rhombohedral ordered Cd$_{0.5}$Zn$_{0.5}$SnO$_{3}$ in No. 146, 23% unlike-species pairs, R3 ordering by PBE -> E − E(R3 order, 46% unlike pairs) 59.69 meV/atom
Sc2InAlO6 in R3, R3 order with 54% unlike pairs by SevenNet-l3i5 (machine-learned potential) -> E − E(R3 order, 46% unlike pairs) 1.656 meV/atom
rhombohedral ScGa$_{2}$AlO$_{6}$ in No. 146, 54% unlike-species pairs, R3 ordering by r²SCAN (remark: doubtful: it includes the strain energy of another functional's geometry) -> E − E(R3 order, 46% unlike pairs) -0.718 meV/atom
rhombohedral Li$_{2}$NbBiO$_{6}$ in No. 146, 54% unlike-species pairs, R3 ordering by PBE (remark: doubtful: it includes the strain energy of another functional's geometry) -> E − E(R3 order, 46% unlike pairs) 36.32 meV/atom